According to r²SCAN with HSE06 band edges, Vac_Ga in SrGaTaO₅ in C2/c (remark: further charges may be stable) has a (+3/+2) triple donor level above the valence band of 1.32 eV, a (+3/+2) triple donor level below the conduction band of 3.90 eV, a (+2/+1) double donor level above the valence band of 1.78 eV, a (+2/+1) double donor level below the conduction band of 3.44 eV, a (+1/-2) transition level above the valence band of 1.78 eV and a (+1/-2) transition level below the conduction band of 3.44 eV. At the HSE06 level, Vac_O in AgCd₂AlO₄ in I4̄2m (remark: further charges may be stable) shows a (+2/0) transition level above the valence band of 0.85 eV and a (+2/0) transition level below the conduction band of 0.51 eV. According to r²SCAN with HSE06 band edges, B vacancy in NaLiB2N2H10 in P-1 (site 2i at 0.36 0.69 0.7) has a (+1/-1) transition level above the valence band of 4.01 eV and a (+1/-1) transition level below the conduction band of 1.55 eV. According to HSE06, F_O in BaSi₄O₉ in P321 (Wyckoff position 6g (0.26, 0.74, 0.68)) has a (+1/-1) transition level above the valence band of 5.07 eV and a (+1/-1) transition level below the conduction band of 1.38 eV.